DFT results

Compound & Symmetry & System & Functional & Remark & Result & lab value \\
\hline
MgMn$_{5}$SSe$_{5}$ & Cm & - & HSE06 & not the ground state & average nearest-neighbor distance at the 6-coordinate Mn site 2.722 angstrom & - \\
monoclinic Ga$_{2}$S$_{3}$ & Cc & -1.2% biaxial strain in the (001) plane & r2SCAN & - & static dielectric constant κ 9.4 & unstrained Ga2S3 (γ, F-43m): static permittivity 7.5 (298 K, infrared reflectivity) \\